Calculated properties

CaEuAu2Bi2 in P3m1 by r2SCAN+rVV10 -> occupation n_5d per Eu atom 1.7, occupation n_4f per Eu atom 6.9, barycentre of the filled part of the Eu 4f band referenced to the Fermi energy -0.50 eV, occupation n_5d per Au atom 9.7, barycentre of the filled part of the Au 5d band referenced to the Fermi energy -5.23 eV, occupation n_6s per Bi atom 1.7
ThRh₂Ga in P6₃/mmc, #194 by r²SCAN -> occupation n_6d per Th atom 2.6, barycentre of the filled part of the Th 6d band referenced to the Fermi energy -2.74 eV, occupation n_5f per Th atom 0.6, barycentre of the filled part of the Th 5f band referenced to the Fermi energy -2.11 eV, occupation n_4d per Rh atom 8.3, barycentre of the filled part of the Rh 4d band referenced to the Fermi energy -2.54 eV
LaAg₂PuO₂Se₂ in P4mm, #99 by r²SCAN -> occupation n_4d per Ag atom 9.8, occupied Ag 4d band center relative to the valence band maximum -4.72 eV, occupation n_5d per La atom 1.3, occupied La 5d band center relative to the valence band maximum -4.37 eV, occupation n_4f per La atom 0.2, occupied La 4f band center relative to the valence band maximum -3.41 eV
Ni3CoSe6 in R3 by r²SCAN -> occupation n_3d per Ni atom 8.6, barycentre of the filled part of the Ni 3d band referenced to the Fermi energy -2.47 eV, occupation n_3d per Co atom 7.7, barycentre of the filled part of the Co 3d band referenced to the Fermi energy -1.92 eV, occupation n_4p per Se atom 4.4, barycentre of the filled part of the Se 4p band referenced to the Fermi energy -3.81 eV
FeInF₅ in Immm, #71 by r2SCAN+U -> occupation n_3d per Fe atom 6.1, occupied Fe 3d band center relative to the valence band maximum -3.10 eV, occupation n_5s per In atom 0.4, occupied In 5s band center relative to the valence band maximum -7.32 eV, occupation n_5p per In atom 0.5, occupied In 5p band center relative to the valence band maximum -5.37 eV
Sc₃Rh₂In₃ in P-62m, #189 by r²SCAN -> occupation n_3d per Sc atom 1.8, barycentre of the filled part of the Sc 3d band referenced to the Fermi energy -1.99 eV, occupation n_4d per Rh atom 8.5, barycentre of the filled part of the Rh 4d band referenced to the Fermi energy -2.42 eV, occupation n_5s per In atom 1.1, barycentre of the filled part of the In 5s band referenced to the Fermi energy -5.86 eV
Al₁₀Si₂O₁₉ in Pm, #6 by r²SCAN -> occupation n_3p per Al atom 0.7, occupied Al 3p band center relative to the valence band maximum -4.12 eV, occupation n_3p per Si atom 0.9, occupied Si 3p band center relative to the valence band maximum -5.77 eV, occupation n_2p per O atom 5.2, occupied O 2p band center relative to the valence band maximum -3.26 eV
FePt6Sn in P4/mmm by r²SCAN -> occupation n_3d per Fe atom 6.3, barycentre of the filled part of the Fe 3d band referenced to the Fermi energy -4.41 eV, occupation n_5d per Pt atom 9.0, barycentre of the filled part of the Pt 5d band referenced to the Fermi energy -3.52 eV, occupation n_5s per Sn atom 1.4, barycentre of the filled part of the Sn 5s band referenced to the Fermi energy -8.15 eV
La6Pt5Cu in P-1 by r²SCAN -> occupation n_5d per La atom 2.2, barycentre of the filled part of the La 5d band referenced to the Fermi energy -2.68 eV, occupation n_4f per La atom 0.2, barycentre of the filled part of the La 4f band referenced to the Fermi energy -2.51 eV, occupation n_5d per Pt atom 8.9, barycentre of the filled part of the Pt 5d band referenced to the Fermi energy -3.41 eV
CrRhO₄ in P2₁/c, #14 by r2SCAN+U -> occupation n_3d per Cr atom 4.0, barycentre of the filled part of the Cr 3d band referenced to the Fermi energy -3.24 eV, occupation n_4d per Rh atom 6.9, barycentre of the filled part of the Rh 4d band referenced to the Fermi energy -3.41 eV, occupation n_2p per O atom 4.8, barycentre of the filled part of the O 2p band referenced to the Fermi energy -4.01 eV
WNi₁₄Ge in P4/mmm, #123 by r²SCAN -> occupation n_4p per Ge atom 3.2, barycentre of the filled part of the Ge 4p band referenced to the Fermi energy -5.11 eV
Rb₂CeNpN₄ in P2/m, #10 by r²SCAN -> occupation n_4p per Rb atom 5.9, occupied Rb 4p band center relative to the valence band maximum -12.10 eV, occupation n_5d per Ce atom 1.7, occupied Ce 5d band center relative to the valence band maximum -2.49 eV, occupation n_4f per Ce atom 1.0, occupied Ce 4f band center relative to the valence band maximum -1.16 eV
Li₂B₆O₉F₂ in Cc, #9 by r²SCAN -> occupation n_2p per B atom 1.1, occupied B 2p band center relative to the valence band maximum -4.79 eV, occupation n_2p per O atom 4.9, occupied O 2p band center relative to the valence band maximum -2.85 eV, occupation n_2p per F atom 5.6, occupied F 2p band center relative to the valence band maximum -3.06 eV
KZnMnCl5 in C2/c by r2SCAN+U+rVV10 -> occupation n_3p per K atom 6.0, occupied K 3p band center relative to the valence band maximum -11.81 eV, occupation n_3d per Zn atom 10, occupied Zn 3d band center relative to the valence band maximum -5.61 eV, occupation n_3d per Mn atom 5.2, occupied Mn 3d band center relative to the valence band maximum -2.64 eV
Zr₆CoIn₂ in P-62m, #189 by r²SCAN -> occupation n_4d per Zr atom 3.0, barycentre of the filled part of the Zr 4d band referenced to the Fermi energy -1.49 eV, occupation n_3d per Co atom 7.9, barycentre of the filled part of the Co 3d band referenced to the Fermi energy -2.08 eV, occupation n_5s per In atom 1.2, barycentre of the filled part of the In 5s band referenced to the Fermi energy -5.86 eV
BaAgSF in P4/nmm, #129 by r²SCAN -> occupation n_4d per Ag atom 9.9, occupied Ag 4d band center relative to the valence band maximum -3.40 eV, occupation n_5p per Ba atom 6.0, occupied Ba 5p band center relative to the valence band maximum -12.15 eV, occupation n_3p per S atom 5.2, occupied S 3p band center relative to the valence band maximum -2.18 eV